DFT results

low-density non-crystalline InGaZnO₄ (mass density 5.24 g/cm³), O atom (bonded to 2 In and 1 Ga; 3.76 Å from the defect) at an O vacancy holding one H (charge +1; as H on metal; the missing O was bonded to 2 Ga and 1 Zn; nearest metals Ga at 1.8 Å, Ga at 2.1 Å, Zn at 2.7 Å, In at 3.6 Å and In at 3.9 Å) by HSE06 on r2SCAN geometries (remark: such values missed their lab check; a learned potential made the glass) → electric quadrupole coupling constant C_Q of the O-17 nucleus 5.93 MHz
amorphous indium gallium zinc oxide with an atomic ratio of In:Ga:Zn = 2:1:3, O atom (bonded to 2 In and 2 Zn; to 2 In and 1 Zn without the defect; 3.13 Å from the defect) at an O vacancy holding one H (charge -1; as H on metal; the missing O was bonded to 2 In and 2 Zn; nearest metals Zn at 1.9 Å, In at 1.9 Å, Zn at 2.3 Å, In at 2.6 Å and Zn at 3.7 Å) by HSE06 on r2SCAN geometries (remark: such values missed their lab check; a learned potential made the glass; it may ionize in a larger cell; metals trap two of the electrons, and in HSE06 such forms are almost never as stable as charge +1; the sign means little, as η is near 1) → electric quadrupole coupling constant C_Q of the O-17 nucleus 3.48 MHz
amorphous oxide of In and Ga in the atomic ratio 2:1, O atom (bonded to 3 In and 1 Ga; to 4 In and 1 Ga without the defect; 3.21 Å from the defect) at an O vacancy holding two H (charge 0; as two H on metals; the missing O was bonded to 4 In; nearest metals In at 2.1 Å, In at 2.2 Å, In at 2.6 Å, In at 2.6 Å and In at 3.5 Å) by LAK on r2SCAN geometries (remark: such values missed their lab check; a learned potential made the glass) → electric quadrupole coupling constant C_Q of the O-17 nucleus 1.86 MHz
amorphous indium gallium zinc oxide with an atomic ratio of In:Ga:Zn = 5:1:6, O atom (bonded to 2 In and 2 Zn; 3.20 Å from the defect) at an O vacancy (charge +2; the missing O was bonded to 3 In and 1 Zn; nearest metals In at 2.4 Å, In at 2.5 Å, Zn at 2.7 Å, In at 2.9 Å and Zn at 3.1 Å) by r²SCAN (remark: such values missed their lab check; a learned potential made the glass) → electric quadrupole coupling constant C_Q of the O-17 nucleus -2.53 MHz, asymmetry ηQ of the quadrupole coupling tensor 0.54
amorphous indium gallium zinc oxide with an atomic ratio of In:Ga:Zn = 5:1:3, O atom (bonded to 3 In and 1 Zn; 3.23 Å from the defect) at interstitial H (charge -1; as H on metal; nearest metals Zn at 1.7 Å, In at 1.9 Å, In at 2.9 Å, Zn at 3.1 Å and In at 3.5 Å) by r²SCAN (remark: such values missed their lab check; a learned potential made the glass; usually not the lowest form at this charge; includes a lasting rearrangement of the glass) → electric quadrupole coupling constant C_Q of the O-17 nucleus 1.29 MHz, asymmetry ηQ of the quadrupole coupling tensor 0.78
amorphous indium gallium zinc oxide with an atomic ratio of In:Ga:Zn = 1:3:2, O atom (bonded to 1 In, 1 Ga and 2 Zn; 3.61 Å from the defect) at an O vacancy holding two H (charge 0; as two H on metals; the missing O was bonded to 1 Ga and 3 Zn; nearest metals Ga at 1.8 Å, Zn at 2.0 Å, Zn at 2.2 Å, Zn at 2.2 Å and Ga at 3.0 Å) by HSE06 on r2SCAN geometries (remark: such values missed their lab check; a learned potential made the glass) → electric quadrupole coupling constant C_Q of the O-17 nucleus -1.93 MHz
amorphous oxide of In and Ga in the atomic ratio 1:1, O atom (bonded to 2 In and 1 Ga; to 3 In and 1 Ga without the defect; 2.87 Å from the defect) at an O vacancy holding one H (charge -1; as H on metal; the missing O was bonded to 1 In and 2 Ga; nearest metals In at 1.5 Å, Ga at 1.7 Å, Ga at 2.7 Å, Ga at 3.5 Å and In at 3.7 Å) by LAK on r2SCAN geometries (remark: such values missed their lab check; a learned potential made the glass; metals trap two of the electrons, and in HSE06 such forms are almost never as stable as charge +1) → electric quadrupole coupling constant C_Q of the O-17 nucleus 3.92 MHz
amorphous indium gallium zinc oxide with an atomic ratio of In:Ga:Zn = 1:1:2, O atom (bonded to 1 In and 2 Zn at 1.91 to 2.04 Å), defect-free, quenched sample 2 by HSE06 on r2SCAN geometries (remark: such values missed their lab check; a learned potential made the glass) → electric quadrupole coupling constant C_Q of the O-17 nucleus -2.70 MHz
Ga₂O₃ with an amorphous structure, O atom (bonded to 4 Ga at 1.93 to 2.30 Å), defect-free, quenched sample 1 by LAK on r2SCAN geometries (remark: such values missed their lab check; a learned potential made the glass) → electric quadrupole coupling constant C_Q of the O-17 nucleus -3.92 MHz
amorphous oxide of Ga and Zn in the atomic ratio 1:5, O atom (bonded to 1 Ga and 2 Zn at 1.82 to 1.97 Å) (the higher in coupling of 2 such), defect-free, quenched sample 1 by r²SCAN (remark: such values missed their lab check; a learned potential made the glass) → electric quadrupole coupling constant C_Q of the O-17 nucleus 5.29 MHz, asymmetry ηQ of the quadrupole coupling tensor 0.25
amorphous indium gallium zinc oxide with an atomic ratio of In:Ga:Zn = 2:3:1, O atom (bonded to 2 In and 1 Ga; 2.66 Å from the defect) at interstitial H (charge -1; as a hydroxyl; nearest metals Zn at 2.4 Å, In at 2.5 Å, In at 2.5 Å, In at 2.6 Å and In at 2.9 Å) by LAK on r2SCAN geometries (remark: such values missed their lab check; a learned potential made the glass; metals trap two of the electrons, and in HSE06 such forms are almost never as stable as charge +1; includes a lasting rearrangement of the glass) → electric quadrupole coupling constant C_Q of the O-17 nucleus 4.98 MHz
amorphous indium gallium zinc oxide with an atomic ratio of In:Ga:Zn = 2:1:1, O atom (bonded to 3 In at 2.02 to 2.12 Å), defect-free, quenched sample 6 by r2SCAN with semicore states (remark: such values missed their lab check; a learned potential made the glass) → electric quadrupole coupling constant C_Q of the O-17 nucleus 3.05 MHz